## AgCa2O3 [C2/m]
r²SCAN results
B/G ratio: 1.85
compressional wave velocity: 6.19 km/s
shear wave velocity: 3.47 km/s
mean sound speed: 3.86 km/s
θ_D: 483 K
κ_min: 1.3 W/mK

## AlDy2 [Pnma]
r²SCAN results
remark: metallic, and in good metals electrons carry most of the heat
B/G ratio: 1.83
compressional wave velocity: 3.66 km/s
shear wave velocity: 2.05 km/s
mean sound speed: 2.29 km/s
θ_D: 229 K
κ_min: 0.49 W/mK

## AlZnAg [Imm2]
r²SCAN results
remark: metallic, and in good metals electrons carry most of the heat
B/G ratio: 2.65
compressional wave velocity: 4.51 km/s
shear wave velocity: 2.26 km/s
mean sound speed: 2.53 km/s
θ_D: 301 K
κ_min: 0.80 W/mK

## Sn2InSb3 [I4/mmm]
r2SCAN+rVV10 results
remark: metallic, and in good metals electrons carry most of the heat
B/G ratio: 2.11
compressional wave velocity: 3.74 km/s
shear wave velocity: 2.01 km/s
mean sound speed: 2.25 km/s
θ_D: 220 K
κ_min: 0.47 W/mK

## Ni9Ca2Sr [R-3m]
r²SCAN results
remark: metallic, and in good metals electrons carry most of the heat
B/G ratio: 2.20
compressional wave velocity: 5.18 km/s
shear wave velocity: 2.76 km/s
mean sound speed: 3.08 km/s
θ_D: 375 K
κ_min: 1.0 W/mK

## Mo4GaS8 [R3m]
r²SCAN results
B/G ratio: 1.76
compressional wave velocity: 5.85 km/s
shear wave velocity: 3.33 km/s
mean sound speed: 3.70 km/s
θ_D: 420 K
κ_min: 1.0 W/mK

## RhCa3Sr [Pm]
r²SCAN results
remark: metallic, and in good metals electrons carry most of the heat
B/G ratio: 1.95
compressional wave velocity: 3.51 km/s
shear wave velocity: 1.94 km/s
mean sound speed: 2.16 km/s
θ_D: 196 K
κ_min: 0.38 W/mK

## IrCo2Sr3O9 [C2]
r2SCAN+U results
B/G ratio: 2.63
compressional wave velocity: 5.87 km/s
shear wave velocity: 2.95 km/s
mean sound speed: 3.30 km/s
θ_D: 429 K
κ_min: 1.2 W/mK

## La2Pt2Zn15 [R-3m]
r²SCAN results
remark: metallic, and in good metals electrons carry most of the heat
B/G ratio: 2.08
compressional wave velocity: 4.20 km/s
shear wave velocity: 2.28 km/s
mean sound speed: 2.54 km/s
θ_D: 298 K
κ_min: 0.76 W/mK

## ZnCuSc2 [Cmcm]
r²SCAN results
remark: metallic, and in good metals electrons carry most of the heat
B/G ratio: 2.11
compressional wave velocity: 5.25 km/s
shear wave velocity: 2.83 km/s
mean sound speed: 3.16 km/s
θ_D: 361 K
κ_min: 0.89 W/mK

## Ga8FeDy2 [P4/mmm]
r²SCAN results
remark: metallic, and in good metals electrons carry most of the heat
B/G ratio: 1.54
compressional wave velocity: 4.34 km/s
shear wave velocity: 2.56 km/s
mean sound speed: 2.84 km/s
θ_D: 323 K
κ_min: 0.77 W/mK

## juangodoyite Na2CuC2O6 [P21/c]
r²SCAN results
B/G ratio: 2.47
compressional wave velocity: 5.16 km/s
shear wave velocity: 2.65 km/s
mean sound speed: 2.97 km/s
θ_D: 391 K
κ_min: 1.1 W/mK

## InGdBa3S6 [R-3c]
r2SCAN+rVV10 results
B/G ratio: 1.76
compressional wave velocity: 4.39 km/s
shear wave velocity: 2.50 km/s
mean sound speed: 2.77 km/s
θ_D: 277 K
κ_min: 0.59 W/mK

## Ba3NiGe2O8 [P-3m1]
r2SCAN+U results
B/G ratio: 1.92
compressional wave velocity: 5.29 km/s
shear wave velocity: 2.94 km/s
mean sound speed: 3.27 km/s
θ_D: 396 K
κ_min: 1.0 W/mK

## Cu2PS5 [P1]
r2SCAN+rVV10 results
B/G ratio: 1.74
compressional wave velocity: 4.12 km/s
shear wave velocity: 2.35 km/s
mean sound speed: 2.61 km/s
θ_D: 286 K
κ_min: 0.66 W/mK

## InZn2As2 [P-3m1]
r²SCAN results
remark: metallic, and in good metals electrons carry most of the heat
B/G ratio: 2.57
compressional wave velocity: 3.80 km/s
shear wave velocity: 1.93 km/s
mean sound speed: 2.16 km/s
θ_D: 234 K
κ_min: 0.56 W/mK